DFT results

r2SCAN+rVV10 run on a free-standing (010) film of 6 cation layers cut from polar orthorhombic (Pca21) Hf0.5Zr0.5O2, polar axis c, Hf and Zr in alternate planes, with 1 HCl taken up on each face per 27 Å² cell (remark: not checked against measurements; the bare film is only metastable) finished: ΔE per adsorbed HCl with respect to the clean film (negative when adsorption is favored) = -2.230 eV
one-shot HSE06 on r2SCAN+rVV10 orbitals and geometries run on freestanding (110)-oriented tetragonal ZrO2 (P42/nmc) thin film with a thickness of 6 cation layers, reference cell for hkl: 3.6 × 3.6 × 5.2 Å, adsorbate loading per face: 2 H2O per 26 Å² (remark: the same calculation in r2SCAN+rVV10 missed its lab check; the bare film is only metastable) finished: ΔE per adsorbed H2O with respect to the clean film (negative when adsorption is favored) = -1.566 eV
r2SCAN on r2SCAN+rVV10 geometries run on freestanding (011)-oriented HfO2 thin film 4 cation layers thick, cut from the ferroelectric orthorhombic Pca2_1 phase, polar c axis, OH⁻ groups added to the positive face and H⁺ ions to the negative face, 1 of each per 37 Å² surface cell (remark: not checked against measurements; the bare film is only metastable) finished: reaction energy ΔE per +/− charge pair deposited on the surfaces of the adsorbate-free slab, with H2O as reactant (negative if downhill) = -3.398 eV